Computed values

trigonal IrLi3Pt4 (space group P3m1)
functional: r²SCAN+rVV10
incompressibility: 161 GPa

monoclinic Ag2MgO4Si (space group Pc)
functional: r²SCAN+rVV10
incompressibility: 109 GPa

tetragonal B2Nb4SiW (space group I4/mcm)
functional: r2SCAN
incompressibility: 250 GPa

hexagonal PtSnSr (space group P-62m)
functional: PBEsol
incompressibility: 79 GPa

triclinic B2Cu2O5 (space group P-1)
functional: r²SCAN+U+rVV10
incompressibility: 98 GPa

cubic BiPb7Te8 (space group Fm-3m)
functional: r2SCAN
incompressibility: 43 GPa

tetragonal FeLiO4V (space group P4_322)
functional: r²SCAN+U
incompressibility: 153 GPa

tetragonal O4TiTl4 (space group I-4)
functional: r²SCAN+rVV10
incompressibility: 31 GPa

orthorhombic BaF4Mn (space group Cmc2_1)
functional: r²SCAN+U
incompressibility: 58 GPa

Hg2Zn5Al2Se6S4 (space group P-4m2)
functional: r²SCAN+rVV10
incompressibility: 48 GPa

orthorhombic F2ORu (space group Cmmm)
functional: r2SCAN
incompressibility: 44 GPa

BaCu2O4 (space group C2/m)
functional: r2SCAN
incompressibility: 60 GPa